- tungsten disilicide in I4/mmm, no. 139, Ti hopping between interstitial positions: optB86b-vdW on r²SCAN geometries (remark: not checked against measurements) in-plane migration barrier, (001) plane 1.02 eV, upper limit on the migration energy for diffusion in all three dimensions 2.91 eV
- fcc silver, Ag diffusion via vacancies, path: a nearest-neighbour hop: RPBE migration barrier 0.53 eV
- NbB2 in P6/mmm, Ru migration by the interstitial mechanism: PBEsol on r²SCAN geometries (remark: not checked against measurements) in-plane migration barrier, (001) plane 3.11 eV, upper limit on the migration energy for diffusion in all three dimensions 3.40 eV, highest saddle-point energy along the Ru diffusion path relative to bulk Ru 10.00 eV, ΔE (true interstitial − most stable form, on a host atom's site) 2.99 eV, migration barrier for purely interstitial diffusion, without occupying a host lattice site 0.12 eV
- theta-Al2O3 in C2/m, Na migration by the interstitial mechanism, path: the lowest for long-range travel along one line, charge +1: r2SCAN meta-GGA (remark: not checked against measurements) migration barrier 0.37 eV
- dititanium nitride in P42/mnm, no. 136, Ag diffusion by exchange with a vacancy, substituting for Ti, as a complex with a vacant Ti site: r2SCAN meta-GGA (remark: not checked against measurements; activation energies built on it missed their lab check) Em along [001] 2.51 eV, upper limit on the migration energy for diffusion in all three dimensions 2.69 eV, maximum saddle-point energy of the dopant-moving jumps, with the lowest dopant–vacancy pair as zero 0.66 eV
- Ti2CN in I41/amd, Co migration by the vacancy mechanism, an ordered alloy, on Ti's site, paired with a vacancy of Ti: HSE06 on r²SCAN geometries (remark: not checked against measurements; a hybrid on so coarse a k-mesh is unreliable in a metal; activation energies built on it missed their lab check) barrier to long-range 3D migration 3.51 eV
- Al vacancy on Al/Ti-terminated D022 Al3Ti(112), ideal bulk termination: RPBE (remark: the same calculation in r2SCAN missed its lab check on pure metals' adatoms; its lowest form is Ti vacancy plus Ti on Al's site; uses lower magnetic states in which it wasn't relaxed; this ideal face wouldn't be stable in equilibrium) Em (∥ [11-1]) 1.51 eV, activation energy for diffusion along [11-1] (formation + migration), stoichiometric crystal at 300 °C 2.64 eV, hopping barrier along [11-1] measured from the deepest metastable state on the hop path 1.17 eV, Em (⊥ [11-1]) 0.90 eV, diffusion activation energy normal to [11-1], including the defect formation energy, for the stoichiometric crystal at 300 °C 2.03 eV, migration energy perpendicular to [11-1] referenced to the lowest metastable state on the path 0.56 eV
- vanadium nitride in P-6m2, no. 187, Ru diffusion by exchange with a vacancy, substituting for V, as a complex with a vacant V site: optB86b-vdW on r²SCAN geometries (remark: not checked against measurements; activation energies built on it missed their lab check) Em along [001] 2.92 eV, upper limit on the migration energy for diffusion in all three dimensions 3.41 eV, maximum saddle-point energy of the dopant-moving jumps, with the lowest dopant–vacancy pair as zero 1.40 eV